Task: estimate the LDA result for SrPbH2O2ClBr (#156).
Answer: average electron effective mass 0.44 m0

Task: estimate the mBJ result for SrZn2O3 (#71).
Answer: average electron effective mass 0.39 m0

Q: What does LMBJ give for AgHgInTe3 (Cm)?
A: The average electron effective mass is 0.07 m0.

Task: estimate the WC result for SnPbMg2Se2Te2 (#156) (-3% biaxial strain parallel to (0001), zero out-of-plane strain).
Answer: average electron effective mass 0.37 m0

Task: estimate the MS-PBEl result for SbVO4 (I41/a).
Answer: average electron effective mass 0.88 m0

Task: estimate the vdW-DF-cx result for Sb2O3 (P-421c).
Answer: average electron effective mass 0.45 m0

Q: What does HSE06+D3 give for C2H6Hg (#14)?
A: The average electron effective mass is 0.97 m0.

Q: What does PBEsol give for Cd2HfTiO6 (#146)?
A: The average electron effective mass is 0.75 m0.

Q: What does r2SCAN give for Lu2CN2O2 (#194)?
A: The average electron effective mass is 0.62 m0.

Q: What does r²SCAN+rVV10 give for Ti4PtS10 (#12)?
A: The average electron effective mass is 0.84 m0.

Task: estimate the HSE06+D3 result for C18H10Br2N2 (#14) (remark: doubtful).
Answer: average electron effective mass 3.32 m0

Task: estimate the LDA result for Ag2AlGaSe4 (I-4).
Answer: average electron effective mass 0.09 m0

Task: estimate the LAK result for SrCaPd2O6 (#38) (remark: doubtful).
Answer: average electron effective mass 1.22 m0

Task: estimate the GFN1-xTB (tight binding) result for 87R-SiC (R3m) (+0.8% biaxial strain in the (0001) plane).
Answer: average electron effective mass 0.62 m0
Measurements on unstrained SiC (phase not stated) find an electron mass of 0.6 m_e.

Task: estimate the r²SCAN+D3(BJ) result for C4H5ClN2O4 (#14) (at p = 1.5 GPa) (remark: doubtful: the result may have an error that comes from the set-up or the analysis).
Answer: average electron effective mass 4.03 m0

Task: estimate the HSE06 result for strontium monoaluminate (#40).
Answer: average electron effective mass 0.44 m0